DFT results

With r2SCAN+rVV10, we obtain for B1 Cl6 Y4 in No. 55 a density of electronic states at ε_F of 0.33 per eV per atom.
With r2SCAN+U, we obtain for Ba1 Cl4 Pu1 in No. 15 an average Bader charge of Ba of 1.63 e, an average Bader charge of Pu of 1.50 e and an average Bader charge of Cl of -0.78 e.
With DFT-r2SCAN, we obtain for FeHC5O4 in C2/m an interband contribution to ε_2 at 0.5 eV of 9.8, an interband contribution to ε_2 at 0.75 eV of 1.1, an interband contribution to ε_2 at 1 eV of 2.5, an interband contribution to ε_2 at 1.25 eV of 1.7, an interband contribution to ε_2 at 1.5 eV of 0.89 and an interband contribution to ε_2 at 2 eV of 0.52.
With DFT-r2SCAN, we obtain for F7 Hg1 Rb4 in No. 12 an electron density-of-states effective mass of 16 m_0, a N_C (300 K) of 1.7e+21 per cm³, an energy separation to the next conduction band of the same spin of 3.72 eV, a hole effective mass m_h* of 2.8 m_0, a m*_DOS,h of 8.7 m_0 and a valence-band effective DOS at 300 K of 6.4e+20 per cm³.
Calculations on Ba2Nd2Co4O11 in P2/m with r2SCAN+U yield an elastic stiffness C11 of 243 GPa, an elastic stiffness C12 of 84.3 GPa, an elastic stiffness C13 of 81.7 GPa, an elastic stiffness C22 of 258 GPa, an elastic stiffness C23 of 120 GPa and an elastic stiffness C33 of 234 GPa.
Calculations on Au4 Pt1 Sc5 in No. 123 with DFT-r2SCAN yield a theoretical band gap with SOC of 0.00 eV.
With DFT-r2SCAN, we obtain for O6 Rh1 Ru1 Sr2 in No. 12 a formation energy of -2.0 eV atom⁻¹.
Calculations on Bi1 Pb1 S3 Tl1 in No. 11 with r2SCAN shifted to the HSE06 gap with spin–orbit coupling yield a real part of the refractive index for E ∥ a at 589 nm of 4.37, an index of refraction along b at a wavelength of 589 nm of 4.41 and a refractive index along c* at a wavelength of 589 nm of 4.47.
With DFT-r2SCAN, we obtain for Eu3 Np1 O7 in No. 2 a magnetic moment of 1.7 Bohr magnetons per atom.
Calculations on YTaO2(TeO3)2 in Cmce with DFT-r2SCAN yield an elastic stiffness C44 of 50.5 GPa, an elastic stiffness C55 of 44.1 GPa and an elastic stiffness C66 of 31.1 GPa.
Calculations on Ce4 O9 Th1 in No. 82 with r2SCAN+U yield a μ_Ce of 0.49 μ_B.
With DFT-r2SCAN, we obtain for Fe1 Hf2 Ta1 in No. 123 a principal component of the electric field gradient at the hafnium site of 1.18 ×10²¹ V/m², an EFG asymmetry parameter η at the Hf site of 0.00, an absolute value of eQV_zz/h at the hafnium nucleus of 96.3 MHz, a highest pure quadrupole resonance frequency of hafnium of 20.6 MHz, a principal component of the electric field gradient at the tantalum site of 4.14 ×10²¹ V/m² and an EFG asymmetry parameter η at the Ta site of 0.00.
With r2SCAN+rVV10 shifted to the HSE06 gap, we obtain for stannous monofluorophosphate in No. 14 a direct absorption onset at α = 1 μm⁻¹ of 5.43 eV, a theoretical onset–gap separation (E_onset − E_gap) of 0.97 eV, a direct absorption onset at α = 10 μm⁻¹ of 5.75 eV, an α_direct at λ = 589 nm of 0.00 per μm and a theoretical maximum power conversion efficiency of a 0.5 μm thick solar cell from direct absorption of 0.0 %.
Calculations on bismuth triselenide in No. 11 with r2SCAN shifted to the HSE06 gap with spin–orbit coupling yield an index of refraction along b at a wavelength of 589 nm of 4.62, a n_c(589 nm) of 4.91 and a real part of the refractive index for E ∥ a at 589 nm of 4.87.
Calculations on Al3 Ca10 O50 Si10 Ta3 Ti4 in No. 2 with DFT-HSE06 yield a theoretical band gap with SOC of 4.62 eV.
Calculations on NaEu2O3 in Immm with DFT-r2SCAN yield a μ_Eu of 6.34 μ_B.